When a P atom occupying a S lattice site (P$_{S}$) (site 2 of 2) in SrCa$_{5}$S$_{6}$ in C2/m, monoclinic (1 out of 24) is calculated with DD-r2SCANH (remark: doubtful), the calculated max. energy gap near E$_{F}$ is 2.137 eV.
We ran BLYP on Nb$_{8}$Mo$_{6}$IrRu in Fmmm, orthorhombic and found that its electronic density of states near the Fermi level (within about 0.4 eV) is 0.636 states/eV per atom.
When a neutral P vacancy (site 2 of 4) in GaAl5P6 in R3 (48-atom cell, from the pure elements) is calculated with PET-OMat-S (machine-learned potential), the defect formation enthalpy ΔH$_{f}$ is 3.8 eV.
We ran rev-vdW-DF2 on CaTlSCl in R3m and found that its formation energy per atom is -1.7 eV atom⁻¹.
We ran DFT-r2SCAN on the (110) facet of CoNi$_{2}$Cu in P4/mmm, tetragonal (3.5 Å thick film) and found that its γ$_{surf}$ is 2.3 J/m^2.
We ran DFT-r2SCAN on the (110) surface of Sc3PdAg2 in P4/mmm (9.4 Å film) and found that its average nearest-neighbor distance is 2.789 Å, its film thickness (nucleus to nucleus) is 7.295 Å and its shortest nearest-neighbor distance is 2.666 Å.
We ran PET-MAD-S 1.6 (machine-learned potential) on TiAgZnIn in P4mm, tetragonal (remark: without LO-TO splitting) and found that its highest phonon wavenumber at q = 0 (without LO–TO splitting) is 223 cm⁻¹.
We ran MS0 on Co$_{3}$Ni$_{2}$Cu$_{5}$ in P3m1, trigonal and found that its electronic density of states near the Fermi level (within about 0.4 eV) is 0.594 states/eV per atom, its electron spin polarization in an energy window around E$_{F}$ is -42.53 % and its maximum atom-resolved spin moment is 1.930 μB.